Simulation summary

| crystal | space group | functional | enthalpy of formation [eV/atom] |
|---|---|---|---|
| PtTe | R$\bar{3}$m | r2SCAN, corrected for spin-orbit coupling | -0.35 |